Computed values

HSE run on Nb2Y2C3 (P-1, triclinic), neutral Y-on-Nb antisite defect (Y_{Nb}), 35-atom cell finished: density of states within about 0.4 eV of the Fermi energy = 0.315 states/eV per atom
PET-OMat-S (machine-learned potential) run on Rh4Ru (R-3m, rhombohedral) finished: formation energy from the elements = 0.01 eV atom⁻¹